MnCl₂(101̄4) surface, reaction Mn* + 2 Cl* + Hacnac(g) → Mn vacancy + MnCl(acnac)(g) + HCl(g) (acnac = 4-iminopent-2-en-2-olate) at a top Mn atom (originally bonded to 5 Cl), 1.58 nm² supercell
functional: rev-vdW-DF2//r²SCAN+rVV10
remark: r2SCAN+rVV10 missed its lab check on which materials etch
overall reaction energy per atom removed: 2.30 eV

hydroxylated monoclinic HfO2(-111), with 2.3 terminal OH and 2.3 bridging OH per nm², surface Hf atom (bonded to 6 O, and to N of the adsorbate; 1.8 Å below the adsorbate-free surface's top heavy atom; one of 2 alike) beside the adsorbed product of the step O-H* + Ga(NMe2)3 → O-Ga(NMe2)2* + HNMe2, coverage 0.76 per nm²
functional: r²SCAN+rVV10
remark: the product may have lower forms
shortest bond length Hf-O: 2.04 Å
longest bond length Hf-O: 2.29 Å
bond length Hf-N (to the adsorbate): 2.56 Å

hydroxylated bixbyite-type In₂O₃(111) (3.4 bridging OH nm⁻²), those unreacted O-H bonds that were held in place (2 per cell) around the step O-H* + HfCl4 → O-HfCl3* + HCl, 1.8 nm² surface cell
functional: finite-field PBEsol
remark: not checked against measurements; each bond is taken as a local mode
summed infrared intensity of their stretches (before the step, field normal to the surface): 27 km/mol

cubic ordered Mg₀.₁₂₅Zn₀.₈₇₅Se (No. 216), Zn-site Pt (Pt_Zn), atomically ordered alloy, substitution at the 4b Wyckoff site, 4 neighbouring Se atoms, average site–Se distance 2.47 Å
functional: r²SCAN
remark: this charge state isn't settled
distance from the Pt atom to its nearest neighbour, Se (charge +1): 2.50 Å
displacement of the Pt atom from the lattice site (charge +1): 0.03 Å

ZnInGaO4 (R3m), Co on In's site, ordered model, charge +1, 1 unpaired electron, no free-carrier scattering, 1e20 defects/cm³, averaged over directions
functional: r²SCAN + T-matrix and Boltzmann transport
remark: this method missed its lab check on dopants that give free carriers; leaves out scattering by the defect's spin or reorientation; the change in the bonds probably reaches beyond the atoms calculated; the real, disordered material conducts heat much less well
lattice thermal conductivity at 300 K (with only the defect's mass change): 23.1 W/(m K)

amorphous Ga-Zn oxide (Ga:Zn = 1:1), H atom (of a hydroxyl; nearest O at 0.977 and 1.74 Å; its O has Zn at 1.92 Å (which has 3 O), Zn at 1.96 Å (4 O), Zn at 2.38 Å (6 O)) at interstitial H (charge -1; as a hydroxyl; nearest metals Zn at 2.4 Å, Zn at 2.5 Å, Ga at 2.6 Å, Ga at 2.7 Å and Zn at 2.7 Å)
functional: LAK on r²SCAN geometries
remark: such values missed their lab check, which had only other elements; a learned potential made the glass; metals trap two of the electrons; includes a lasting rearrangement of the glass
quadrupole coupling C_Q of ²H: 0.247 MHz
field-gradient asymmetry η: 0.04

initially bare Si(100), with buckled dimers (p(2×2)), after adding 10.2 Cl per nm², one impact of a neutral 25 eV Xe atom, incident along the normal, aimed at a point 0.1 Å from the highest Si atom, on a line that passes 1.85 Å from Cl 1.0 Å above the top and 0.10 Å from Si at the top, slab at 0 K
functional: r²SCAN molecular dynamics
remark: one trajectory, not a mean
kinetic energy of the atoms that stay (at the run's end, after 589 fs): 6.86 eV
gain in potential energy (at the run's end, after 589 fs): 8.63 eV
energy carried off by the damping that stands for the surrounding solid (at the run's end, after 589 fs): 7.88 eV

crystalline MgF₂ (P42/mnm), etch reaction MgF2(s) + THF(g) → MgF2(THF)(g)
functional: RPBE//r²SCAN+rVV10
remark: only r2SCAN+rVV10 has a lab check's verdict
overall reaction energy per atom removed: 2.07 eV

near-interface N vacancy in Si₃N₄/GaN(11̄00), z = 3.5 Å into a-Si₃N₄ (z = 0 at interface 2), bonding neighbors: 3 Si
functional: HSE06
remark: one site in one model; a metastable level; the defect moves or rebonds away from this site; this method missed its lab check; includes rebonding
vertical level above valence band of GaN (charge 0 to -1): 4.00 eV
relaxation energy after the vertical transition (charge 0 to -1): 1.21 eV
vertical level above valence band of GaN (charge -1 to 0): 1.02 eV
relaxation energy after the vertical transition (charge -1 to 0): 1.77 eV
mass-weighted displacement ΔQ between the charge states (0/-1): 7.6 amu^½ Å

cubic Y2O3 (Ia-3), N on O's site next to a vacancy of Y, charge +2, C1 symmetry, local vibrational mode: the 2nd highest of 3, an asymmetric O-N-O stretch
functional: r²SCAN
remark: its lab check passed, but had no case like this
isotope shift of the harmonic wavenumber (¹⁵N in place of ¹⁴N at the defect's N): -26.0 cm-1
isotope shift of the harmonic wavenumber (¹⁸O in place of ¹⁶O at an O 1.27 Å from the defect's N): -18.9 cm-1

gallium zinc oxide (amorphous, 5 Ga per 1 Zn), Ga atom (bonded to 5 O; 3.15 Å from the defect) at an O vacancy (charge +2; the missing O was bonded to 3 Ga; nearest metals Ga at 1.8 Å, Ga at 2.0 Å, Ga at 2.4 Å, Ga at 3.2 Å and Ga at 3.2 Å)
functional: LAK on r²SCAN geometries
remark: such values missed their lab check; a learned potential made the glass
quadrupole coupling C_Q of ⁷¹Ga: -14.6 MHz

polar orthorhombic (Pca21) HfO2 with Sr on 6.25% of the cation sites and compensating vacancies on 3.12% of the O sites, (001) film at 0% biaxial strain, one quasi-random Hf30Sr2O62 cell, uniform polarization reversal with the polar and spacer layers swapping roles
functional: HSE06 on r²SCAN+rVV10 geometries
remark: not checked against measurements
switching barrier: 67.5 meV per formula unit

P substituting for Al at the Σ7 (321)[-111] symmetric tilt grain boundary in CsCl-type RuAl, 1.0 solute atoms per nm²
functional: r²SCAN
shortest P-Ru distance: 2.31 Å
shortest P-Al distance: 2.71 Å
Bader charge of the P solute: -0.30 e
expansion normal to the boundary, relative to the clean one: -0.03 Å

adsorbate-free Al(111) surface, ordered monolayer of the alcohol C18H38O (R-OH → RO* + ½ H2, R = octadecyl), packing density 4.84 molecules/nm², 1 per supercell
functional: BEEF-vdW on rev-vdW-DF2 geometries
remark: this kind of calculation missed its lab check; such changes were mostly too negative; a thicker slab binds a little more weakly
change in work function on coating: -1.64 eV

amorphous In-Ga-Zn oxide (In:Ga:Zn = 1:4:1), O atom (bonded to 2 Ga and 1 Zn at 1.82 to 2.02 Å), defect-free, quenched sample 6
functional: r²SCAN
remark: such values missed their lab check; a learned potential made the glass
quadrupole coupling C_Q of ¹⁷O: 4.91 MHz
field-gradient asymmetry η: 0.32

unsupported (010) nanosheet comprising 6 cationic layers of orthorhombic Pca21-ZrO₂, polarization along c, 2×1 supercell, unpassivated, 1 Si on Zr sites per 54 Å², in the central layers
functional: r²SCAN+rVV10
remark: not checked against measurements
solution energy (taking up α-cristobalite and giving off monoclinic ZrO2): 0.689 eV per Si
magnitude of the change on doping in the vacuum-level step: 0.09 eV

α-aluminium oxide (No. 167), Al-site Cr (Cr_Al), charge +2, spin 1/2, about C1 symmetry, nucleus: Cr with 6 O at 1.68 to 1.98 Å, part of the defect and with the most spin
functional: HSE06
remark: transition-metal guests' couplings missed their lab check; the orbital term is left out, and may be large
isotropic ⁵³Cr hyperfine coupling a: 28.7 MHz
axial ⁵³Cr hyperfine coupling b (A∥ = a + 2b): 26.1 MHz

the reaction Al(CH3CH(CH2)CH3)(dmap)* → Al(dmap)* + CH3CH(CH2)CH3* on Al-terminated Ni2Al3(10-11), dmap: 1-dimethylamino-2-propoxide
functional: rev-vdW-DF2
remark: this method missed its lab check
activation barrier from the adsorbed reactant: 1.02 eV

amorphous In-Ga-Zn oxide (In:Ga:Zn = 3:2:1), O atom (bonded to 2 In and 1 Ga; to 2 In, 1 Ga and 1 Zn without the defect; 3.51 Å from the defect) at interstitial H (charge +1; as a hydroxyl; nearest metals Zn at 2.4 Å, Ga at 2.5 Å, Zn at 2.5 Å, In at 2.9 Å and In at 3.1 Å)
functional: LAK on r²SCAN geometries
remark: such values missed their lab check; a learned potential made the glass
quadrupole coupling C_Q of ¹⁷O: 3.78 MHz

bulk CaF2 (Fm-3m), etch reaction CaF2(s) + 2 CO(g) → CaF2(CO)2(g)
functional: r²SCAN+rVV10
overall reaction energy per atom removed: 3.84 eV

non-crystalline SiO₂ with 4.1 surface OH per nm², reaction O-H* + O-Ta(NMe2)4* → (O)2Ta(NMe2)3* + HNMe2 (later ligand exchange; following O-H* + Ta(NMe2)5 → O-Ta(NMe2)4* + HNMe2; the grafted Ta is bonded to one O of the surface), 1.45 nm² supercell
functional: HSE06-D3(BJ)//r²SCAN+rVV10
remark: r2SCAN+rVV10 missed its lab check on barriers; one patch of a glass that a learned potential made; the saddle may be that of another motion
activation barrier: 0.36 eV
reverse barrier (from the adsorbed products): 1.05 eV
overall barrier (largest rise from any state to a later one, desorption included): 0.80 eV

wurtzite ZnO containing 8.33 at.% beryllium relative to total cations, (0001) film, in-plane biaxial strain +2%, a single quasi-random Zn₄₄Be₄O₄₈ configuration, best (lowest) unconstrained path found for reversing P in 48 f.u.
functional: r²SCAN
remark: not checked against measurements
switching barrier: 50.2 meV per formula unit

hexagonal tantalum mononitride (No. 187), free-standing (0001) nanofilm (thickness 1.3 nm), 9 atomic layers, Ta-terminated on both sides, ordered Cl adlayer of 6.7 atoms/nm² on the top surface, T = 300 K, transport along [11̄00]
functional: RPBE on rescaled r²SCAN geometries
remark: not checked against measurements; a slightly lower magnetic state may exist; the adsorbed atoms are so close that they probably repel and overlap
ballistic conductance per width: 4.72 G₀/nm
ballistic conductance per cross-sectional area: 0.279 ×10¹⁵ S/m²
ratio to the bulk's ballistic conductance per area: 6.75
ratio to the bulk's conductivity (at the same constant relaxation time): 5.59

polar Pca2₁ HfO₂ with cation-site fractions of 6.25% Sr and 6.25% W, σ = 0, single SQS configuration, Hf₂₈Sr₂W₂O₆₄
functional: r²SCAN+rVV10
volume per cation site: 33.64 Å³
mean polar displacement of the anions from their fluorite sites: 0.278 Å